Calculated properties

Calculations on an O atom (bonded to 3 Ga at 1.81 to 1.96 Å) in amorphous GaZnO_x (Ga/Zn = 5/1) (quenched sample no. 4, free of defects) with LAK on r2SCAN geometries (remark: such values missed their lab check; a learned potential made the glass) yield a NQCC C_Q for ¹⁷O of 4.78 MHz.
Calculations on the reaction CH3CH2I* → CH2CH2I* + H* on Mo(110) precovered with 5.3 Br per nm² (1.12 nm² cell) with RPBE//rev-vdW-DF2 (remark: not checked against measurements; the layer rearranges into a higher form than its reference, and a lower one may exist; an adsorbed state may be short-lived) yield a ΔE of reaction with adsorbates at infinite separation of 0.61 eV.
With rev-vdW-DF2, we obtain for the reaction Al(Me-amd)Cl2* → Al(Me-amd)Cl* + Cl* on Al-terminated Ni2Al3(10-11) (Me-amd: N,N'-dimethylacetamidinate) (remark: this method puts whole depositions too far uphill) a ΔE of reaction with adsorbates at infinite separation of -0.36 eV.
Calculations on RuCp2 adsorbed on chlorinated α-Al2O3(0001), with 5.1 terminal Cl and 5.1 bridging OH per nm² (coverage 0.73 per nm², intact) with HSE06-D3//r2SCAN+rVV10 (remark: not checked against measurements) yield an adsorption energy (negative if bound) of -0.40 eV.
With LAK on r2SCAN geometries, we obtain for 4H-SiC (P63mc) with a substitutional Mn concentration of 3.0×10²¹/cm³ (6.25% of C lattice sites) (ordered neutral dopant array, h-type site with 4 silicon neighbours, undoped r2SCAN cell, mirror (m) site symmetry, no spin-orbit coupling) (remark: not checked against measurements; another form is close in energy, and other methods may prefer it) a computed mean energy of the lowest minority-channel dopant-induced gap band relative to the valence-band maximum of 0.23 eV, a computed bottom of the lowest minority-spin dopant-induced band in the gap, with respect to the VBM of -0.20 eV, a computed top of the lowest impurity band in the minority-spin channel in the band gap, measured from the valence band maximum of 0.50 eV, an occupation of the lowest in-gap minority-spin impurity band of 100 %, a Mn contribution to the lowest impurity band within the band gap, minority-spin channel of 49 % and a proportion of the lowest in-gap impurity band localised on the neighbours of Mn (minority spin) of 22 %.
Calculations on vacancy-mediated migration of Sb in hexagonal Si2Ta [P6222] (Si sublattice, paired with V_Si, rich limits at the elemental references or the onset of spontaneous vacancy formation, other compounds not considered) with r2SCAN meta-GGA (remark: this method missed its lab check; diffusion in real samples may be far faster) yield a diffusion activation energy at the equilibrium vacancy concentration under Ta-rich conditions of 1.83 eV and a diffusion activation energy at the equilibrium vacancy concentration under Si-rich conditions of 2.52 eV.
Calculations on a 3-atom Fe nanocluster on the adsorbate-free NiSi(010) surface (Pnma, b the shortest lattice vector) (lowest-energy configuration found, surface reaction allowed) with r2SCAN+rVV10 (remark: this method missed its lab check; may include a change of the surface itself; it reacts with the surface, and a lower structure may well be missing; the thin slab distorts; the surface is metastable, as it has a lower form) yield a binding energy per atom relative to isolated adatoms (positive = bound) of 0.17 eV, an E_f/atom, referenced to the bulk metal of -0.02 eV and an average binding energy per atom of the supported cluster, free-atom reference (positive = bound) of 4.90 eV.
Calculations on the metal atom (of those within 4 Å) whose 1s level changes most at an O vacancy (charge +2) in amorphous Ga-Zn oxide (Ga:Zn = 1:5) with HSE06 on r2SCAN geometries (remark: such values missed their lab check; a learned potential made the glass; some sites include a lasting rearrangement of the glass) yield a mean absolute ⁷¹Ga quadrupolar coupling constant C_Q over 4 sites where that atom is Ga of 55.2 MHz, a smallest magnitude of the ⁷¹Ga quadrupole coupling constant C_Q over 4 sites where the metal is Ga of 24.6 MHz, a largest magnitude of the ⁷¹Ga quadrupole coupling constant C_Q over 4 sites where the metal is Ga of 67.5 MHz and a 1σ variability of the ⁷¹Ga QCC magnitude (C_Q) among 4 Ga sites of 20.4 MHz.
Calculations on the Mg_Ga-V_As associate in zinc-blende AsGa (energetically preferred configuration in each charge state) with HSE06 hybrid DFT yield a relaxation volume of the defect with charge -1, electron chemical potential at the VBM of -16.8 Å^3, a relaxation volume for q = -1, EF at the CBM of -35.5 Å^3, a biaxial strain coefficient of the defect formation energy ((001) plane, tensile positive), lowest value over all orientations, charge state -1, Fermi energy at the valence-band edge of 55 meV/%, a max. slope of formation energy vs. (001) biaxial tensile strain across orientational variants of the defect, q = -1, EF = VBM of 151 meV/%, a strain sensitivity of the defect formation energy under [110] uniaxial tensile stress, signed minimum over orientations (q = -1, Fermi level at VBM) of 0 meV/% and a strain coefficient of the formation energy (tension positive) for uniaxial loading along [110] with free lateral relaxation, most positive over orientations, charge -1, Fermi level at EV of 92 meV/%.
Calculations on a shorted capacitor of wurtzite Al0.67Sc0.33N (0001) between Ti-ended TiN(111) electrodes (8 cation planes thick, ordered alloy with zigzag chains of the rarer cation, rock-salt TiN strained to fit the film, abrupt single-domain model, polarized from bottom to top, with one added N atom in the bottom electrode, one per 55 Å², neutral cell, planes counted from the interface that the polarization points away from) with r2SCAN+rVV10 (remark: not checked against measurements; the electrode is strained by up to 5.6%; an electrode reconstructed; the added atom left the layer that it was put in) yield an out-of-plane polar cation–anion displacement in cation layer 7 of 0.95 Å and an out-of-plane polar cation–anion displacement in cation layer 8 of 0.99 Å.
With DFT (PBEsol), we obtain for the band of the Si-O stretch of O bonded to Al and Si (mixed with the bend of OH bonded to Al and Si; one mode per cell) at the reacting site after the step O-SiMe3* + AlMe2(OiPr) → O-AlMe(OiPr)* + SiMe4 (earlier: SiMe3(NMe2) binds at O-H and loses NMe2 as HNMe2) on α-cristobalite SiO2(101) with 4.9 single silanols per nm² (1.6 nm² cell) (remark: the product may have lower forms) a mean length of the bonds involved in the stretch of 1.595 Å.
With PW6B95-D3(BJ)//ωB97X-D3(BJ), we obtain for the gas-phase abstraction Sc(N(CH3)2)3 + NH2 → Sc(CH3NCH2)(N(CH3)2)2 + NH3 (remark: the same calculation in ωB97M-V missed its lab check on activation energies; the saddle lies below the separated products) a doublet TS enthalpy relative to isolated reactants (T = 298 K) of -130.3 kJ mol⁻¹.
With r2SCAN+rVV10 on rev-vdW-DF2 geometries, we obtain for an ordered monolayer of the thiol C18H38S (R-SH → RS* + ½ H2, R = octadecyl) on bare tetragonal W2N(001), of the β-Mo2N type (3.64 molecules per nm², 2 per cell) (remark: not checked against measurements; the uncoated surface has a lower, rebuilt form) an average reaction energy per adsorbate (uncoated surface and gas as reference, negative = favourable) of -3.94 eV.
With a mean-field microkinetic model on rev-vdW-DF2 (worse than guessing on published processes), we obtain for thermal ALD of Pt on Pt(111) from Pt(MeCp)(CH3)3, then O3, then H2 (doses: 10 Pa for 2 s then 100 Pa for 10 s then 100 Pa for 10 s, with 5 s purges) (remark: this model missed its lab check; the model has no sink for the precursor's carbon, so any that stays limits growth; self-limited growth) a net per-cycle Pt growth at 100 °C of 1.3 atoms/nm², a net per-cycle Pt growth at 200 °C of 1.5 atoms/nm², a net per-cycle Pt growth at 300 °C of 2.4 atoms/nm² and a net per-cycle Pt growth at 400 °C of 2.4 atoms/nm².
With HSE06 hybrid DFT, we obtain for Ir on Hf's site in monoclinic HfO2 [P21/c] (charge +2, spin 3/2, about C1 symmetry, nucleus: Ir with 6 O at 1.86 to 2.01 Å, part of the defect and with the most spin) (remark: transition-metal guests' couplings missed their lab check; the ground state is unsure; much of the isotropic part may be the PAW potential's error; the PAW potential made test molecules' isotropic parts too large; the orbital term is left out, and may be large; the isotropic part lacks core polarization; in a test radical the isotropic part was over 25% off the all-electron value) a ¹⁹³Ir A-tensor principal component of least magnitude of -67.7 MHz, a ¹⁹³Ir A-tensor principal component (middle by magnitude) of -71.6 MHz and a principal value of A(¹⁹³Ir) with the largest magnitude of -73.0 MHz.
With B2GP-PLYP-D3(BJ)//ωB97X-D3(BJ), we obtain for gaseous Co(MeCp)(C4H6)⁻ (doublet, rearranged, anion of: (butadiene)(methylcyclopentadienyl)cobalt) (remark: a ground state's spin is unsure; spin-contaminated) an electronic energy of the S = 3/2 state relative to the S = 1/2 state of 0.61 eV.
Calculations on the gas-phase protolysis InCp + CH3C(O)OH → In(CH3C(O)O) + CpH with PBE0-D3(BJ)//ωB97X-D3(BJ) (remark: the same calculation in ωB97M-V missed its lab check on activation energies) yield a ΔH‡ (298 K, singlet path, vs. separated reactants) of 39.3 kJ mol⁻¹.
With r2SCAN meta-GGA, we obtain for the recoil ejection of Al from the surface of aluminum (111) (clean starting surface, added hydrogen coverage 29.0 nm⁻²) (kick along the outward normal to the Al atom, which has 6 Al-H and 1 Al-Al bonds to the surface and lies 1.93 Å below the highest atom, 0.83 nm² cell at 0 K) (remark: this method missed its lab check on differences between elements' cohesive energies) an energy cost of removing a neutral aluminum atom with all atomic positions fixed of 7.53 eV.
With r2SCAN meta-GGA, we obtain for Nb diffusion in bulk fcc Rh (remark: this method missed its lab check) a Q (formation + migration) of 3.68 eV.
Calculations on a Cl atom (bonded to C; one of 2 alike) of intact adsorbed CCl4 on pristine copper (111) substrate (surface concentration Γ = 1.14 nm⁻²) with r2SCAN+rVV10 (remark: at best metastable, as a reacted form is lower) yield a Cl-C bond distance of 1.76 Å and a vertical position with respect to the top non-H surface atom prior to adsorption of 5.1 Å.
Calculations on vanadium (V, which isn't a vacancy) on In's site in bixbyite In2O3 [Ia-3] (charge +1, spin 1/2, on the In site with 6 O at a mean 2.19 Å, about C2 symmetry, nucleus: In with 6 O at 2.11 to 2.26 Å, 3.83 Å from the atom with the most spin, mean of 2 alike) with HSE06 hybrid DFT yield a NQCC of ¹¹⁵In of -153 MHz, an asymmetry of the EFG tensor of 0.27, a ∫(ρ↑ − ρ↓) dV over the atom's Voronoi cell of 0.001 electrons and an integrated s spin density inside the atomic PAW sphere of 0.001 electrons.
With (RPA+rSE)@PBEsol//r2SCAN+rVV10, we obtain for the reaction O(surface) + 2 HF(g) → 2 F(surface) + H2O(g) on fluorinated monoclinic ZrO2(001), with 7.5 bridging F per nm², after replacing 2.8 O per nm² by 2 F each (1.07 nm² cell) (remark: not checked against measurements; a rebuilt layer, which a real surface needn't reach; rSE may overbind here) an average ΔE of reaction over the coverage range from zero to the present coverage of -1.84 eV.
With r2SCAN+rVV10, we obtain for the SnSSe/PtSe2 heterobilayer (SnSSe on top, S-Sn-Se from the bottom) with the top layer slid 1/6 of the long cell diagonal from AbC CbA stacking (in-plane positions lettered from the bottom up, anions as capitals, layers strained to match, AbC AcB corresponds to 1/3) (remark: not checked against measurements) a stacking energy with respect to AbC AcB of 47.79 meV per unit cell, a van der Waals gap (distance between facing atomic planes) of 3.492 Å and an electrostatic potential difference (vacuum above minus vacuum below) of 356.7 mV.
Calculations on a wurtzite-phase Ga0.67Sc0.33N(0001) layer between two tungsten (110) contacts held at the same potential (8 cation planes thick, ordered alloy with zigzag chains of the rarer cation, bcc W strained to fit the film, single domain, at the interface that the polarization points toward) with r2SCAN+rVV10 (remark: not checked against measurements; an interface reacted) yield a surface density of contacts between the film's Sc and the electrode's W of 16.4 per nm², a shortest contact distance between film Sc and electrode W atoms of 2.80 Å and a mean interfacial bond length between film Sc and electrode W of 3.51 Å.
Calculations on S diffusion along the coincidence interface of Rh(111) with Si-terminated 3C-SiC(111) (commensurate 4:3 interface supercell, rotated 30°, SiC strained 0.7%/0.7%) with RPBE (remark: the same calculation in r2SCAN missed its lab check; an idealized interface) yield an energy of S in the substitutional position above its ground-state configuration there of 0.00 eV, an energy of the S–vacancy pair on the Rh lattice sites above the S ground-state configuration there of 0.85 eV and a ΔE of the S interstitial or interstitialcy vs. the most stable S configuration there of 0.49 eV.
Calculations on a free-standing (-111) film of 6 cation layers cut from monoclinic (P21/c) HfO2 (with 2 H2O taken up on each face, doped with 1 La for Hf and 1 interstitial H per 44 Å² cell, dopants in the second cation layer) with one-shot HSE06 on r2SCAN+rVV10 orbitals and geometries (remark: not checked against measurements) yield a dopant solution energy (H2O and hexagonal La2O3 consumed, monoclinic HfO2 formed) of 1.052 eV per La.
With LAK on r2SCAN geometries, we obtain for an O atom (bonded to 4 In; 3.95 Å from the defect) at an O vacancy (charge 0; the missing O was bonded to 3 In and 1 Zn; nearest metals Zn at 1.7 Å, In at 2.0 Å, In at 2.2 Å, In at 2.8 Å and Zn at 3.0 Å) in amorphous In-Ga-Zn-O (In:Ga:Zn = 5:1:3) (remark: such values missed their lab check; a learned potential made the glass; it may ionize in a larger cell) a NQCC C_Q for ¹⁷O of -2.12 MHz.
With r2SCAN meta-GGA, we obtain for vacancy-mediated migration of Co in cubic Ni3Si [Pm-3m] (on the Ni sublattice, in a pair with one Ni vacancy) (remark: this method missed its lab check; an upper bound) a Q at fixed vacancy concentration of 1.13 eV.
Calculations on hydrolytic Si–N scission mediated by aqueous NH3 in a Si(NH2)2F-N(SiH3)2 cluster representing silicon nitride (3 additional explicit water molecules, 1 M etchant, associative mechanism) with ωB97M-V/SMD//B3LYP-D4 (remark: this method missed its lab check; probably overstates the barrier, as another protonated group would leave first; ωB97M-V's Si-N barriers are far below those from measured etch rates) yield a ΔG‡ at 25 °C (maximum rise in G from the reactants or any prior minimum) of 75.2 kJ mol⁻¹ and a base-10 logarithm of the per-bond Eyring rate in s⁻¹ at 25 °C and an etchant concentration of 1 mol L⁻¹ of -0.4.
With DFT (PBEsol), we obtain for the band of the rock of NH2 bonded to Si (mixed with the motion of the slab's own bonds; the higher in wavenumber of 2 such; one mode per cell) at the reacting site before the step N-H* + HfCl4 → N-HfCl3* + HCl on amorphous Si3N4 with surface NH2 (4.3 nm⁻²) and NH (4.3 nm⁻²) (cell area 1.2 nm²) (remark: not checked against measurements; one small patch, and a learned potential made the glass; rough, from few k-points) an in-plane IR intensity per cell (x + y) of 21 km/mol.
Calculations on an In atom (bonded to 5 O at 2.03 to 2.23 Å) in amorphous InGaO_x (In/Ga = 2/1) (quenched sample no. 5, free of defects) with LAK on r2SCAN geometries (remark: such values missed their lab check, which had only other elements; a learned potential made the glass; the sign means little, as η is near 1) yield an indium-115 quadrupolar coupling C_Q of 52 MHz.
With rev-vdW-DF2, we obtain for the reaction AlH(CH3)2* → Al(CH3)2* + H* on Al/Ir-terminated IrAl(110) precovered with 15.6 Ir per nm² (1.02 nm² cell) (remark: this method missed its lab check on clean surfaces' barriers; the clean surface was searched harder than the layer; the clean surface's value is doubtful) a change in transition-state energy from the clean surface, with both energies relative to the gas of -0.37 eV.